Computed values

Within r2SCAN, Ge4Ir3TiY2 (space group P-4m2) is found to have a D_calc of 10 g/cm^3.

KHgNbBr6 (space group P-31c) was studied in r2SCAN+rVV10, where its mean atoms-in-molecules (AIM) charge on K equals 0.87 e, its mean atoms-in-molecules (AIM) charge on Hg equals 0.14 e, its mean atoms-in-molecules (AIM) charge on Nb equals 2.13 e and its mean atoms-in-molecules (AIM) charge on Br equals -0.52 e.

B4O5F2 (space group C2/m) was studied in r2SCAN + spin-orbit coupling, where its spin splitting ΔEVB equals 0.00 meV, its coefficient α of the SOC-induced valence-band spin splitting equals 0.00 eV Å, its conduction band spin-splitting energy equals 0.00 meV and its conduction-band spin-splitting constant α equals 0.00 eV Å.

O6PbPtTi (space group P-31c) was studied in r2SCAN + spin-orbit coupling, where its spin splitting ΔEVB equals 0.00 meV, its coefficient α of the SOC-induced valence-band spin splitting equals 0.00 eV Å, its conduction band spin-splitting energy equals 0.00 meV and its conduction-band spin-splitting constant α equals 0.00 eV Å.